First-principles data

We ran PET-MAD-S 1.6 (machine-learned potential) on tetragonal silicon disulfide (I$\bar{4}$2d) (uniaxial [001] strain of -4.5%, laterally clamped) and found that its energy relative to the unstrained cell is 7.860 meV/atom and its uniaxial stress, positive in tension is -2.535 GPa.
We ran PET-OMAD-S (machine-learned potential) on Ba$_2$AuAs (Fm$\bar{3}$m) and found that its energy of formation is -0.90 eV per atom.
When MgZn$_4$O$_5$ (I4/m) is calculated with SevenNet-l3i5 (machine-learned potential), the lowest optical phonon at the zone centre (negative if imaginary) is 133.9 cm⁻¹.
When Hf2RuRh (Fm-3m) is calculated with PET-OMat-S (machine-learned potential), the volume is 17.2 Å³ per atom.
We ran SevenNet-l3i5 (machine-learned potential) on RbKTl2In4Te4 (C2/m) and found that its lowest optical phonon at the zone centre (negative if imaginary) is 16.95 cm⁻¹.
We ran HSE06 hybrid DFT on Ti$_4$IrAu (P4/mmm) (remark: without LO-TO splitting) and found that its top optical phonon is 364 cm⁻¹.
We ran MACE-MPA-0 (machine-learned potential) on Be$_2$HgZn$_3$O$_6$ (P3m1) and found that its elastic constant C44 is 19.46 GPa, its Poisson's ratio (Hill average) is 0.420, its longitudinal speed of sound in a polycrystal is 4.992 km/s, its transverse speed of sound in a polycrystal is 1.854 km/s and its elastic Debye temperature is 279.3 K.
We ran DFT (PBEsol) on LaGaGe (P6/mmm) (remark: without LO-TO splitting) and found that its top optical phonon is 242 cm⁻¹.
We ran DFT (PBEsol) on CsKBi$_2$O$_4$ (C2) and found that its mean electron mass is 0.70 electron masses.
We ran r2SCANh on gamma-indium monoselenide (-1.6% [11$\bar{2}$0] uniaxial strain) and found that its calculated band gap is 1.36 eV. Experiment gives unstrained InSe (γ, R3m) a band gap of 1.25 eV (single crystal, 298 K, PL peak energy, exfoliated multilayer flake about 20 nm thick, photoluminescence).
We ran HSE06 hybrid DFT on C15 NbCr$_2$ (Fd$\bar{3}$m) (-0.8% [001] uniaxial strain) and found that its lowest optical phonon at the zone centre (negative if imaginary) is 197.2 cm⁻¹.
When V$_4$GeSiN$_2$ (P$\bar{6}$m2) is calculated with WC, the density of states within about 0.2 eV of the Fermi level is 0.845 states/eV per atom.
We ran DFT-LDA on Ga$_4$AlP$_5$ (I$\bar{4}$) (lattice fixed to that of Ga$_4$AlAs$_5$) and found that its calculated band gap is 1.03 eV.
We ran SCAN+rVV10 on D022 NbAl3 (I4/mmm) and found that its volume is 15.6 Å³ per atom.
We ran r2SCAN meta-GGA on ZnHgSe2 (Cm) (+2% uniaxial strain along [001], other dimensions held) and found that its calculated band gap is 0.33 eV.
When CaBiAlO$_4$ (C2/m) is calculated with DFT-LDA (remark: doubtful: it includes the strain energy of another functional's geometry), the energy of formation is -2.52 eV per atom.